Computed values

Formula  Space group  Theory  Remark  Energy of mixing ΔE_mix (reference states: TaPSe and TaPTe, both in space group Immm) [meV per atom]
ordered TaPTe0.25Se0.75  C2  vdW-DF-C09  doubtful: it includes the strain energy of another functional's geometry  18.07